Simulation summary

## tetragonal WO3 (P4/ncc, no. 130), ε_[001] = +1.5%, uniaxial
vdW-DF3-opt1 results
remark: doubtful
hole mass (harmonic mean over directions): 1.839 m_e

## CsRb2CdF5 (Immm, no. 71), -1.5% equibiaxial strain in (100)
r2SCAN meta-GGA results
remark: doubtful
hole mass (harmonic mean over directions): 1.950 m_e

## FrAgSnCl2F4 (C2, no. 5), +0.8% equibiaxial strain in (001)
DFT (PBEsol) results
remark: doubtful
hole mass (harmonic mean over directions): 5.818 m_e

## ordered Sr0.5Ca1.5ZnNAs (Pm, no. 6)
GLLB-SC results
hole mass (harmonic mean over directions): 0.255 m_e

## C10H4I2N4S4 (P21/c)
rVV10 results
hole mass (harmonic mean over directions): 0.848 m_e
shear modulus (Hill average): 4.60 GPa
Young's modulus (Hill average): 12.36 GPa
Poisson's ratio (Hill average): 0.345

## BaSn2Te3 (P-3m1, no. 164), P3m1 configuration, 33% heteroatomic pairs
DFT-LDA results
hole mass (harmonic mean over directions): 0.219 m_e

## CsClF2 (P63/mmc, no. 194)
r2SCAN meta-GGA results
remark: doubtful
hole mass (harmonic mean over directions): 4.232 m_e

## La2ZnPtO6 (P21/c, no. 14)
r2SCAN meta-GGA results
hole mass (harmonic mean over directions): 1.876 m_e

## SnHfO4 (Cc, no. 9)
LDA+U results
remark: doubtful: it relaxed to a cell whose proportions differ from the given one's by over 8%
hole mass (harmonic mean over directions): 3.735 m_e

## CsAsCl6 (F-43m, no. 216)
WC results
remark: doubtful
hole mass (harmonic mean over directions): 3.242 m_e

## ordered Mo0.25W0.75S1.75Te0.25 (P3m1, no. 156)
rVV10 results
remark: doubtful: the gap is so narrow that the bands may be inverted
hole mass (harmonic mean over directions): 1.178 m_e

## ordered CuScSe1.75S0.25 (Imm2, no. 44), cell parameters taken from Cu4In4Se7S
WC results
hole mass (harmonic mean over directions): 1.034 m_e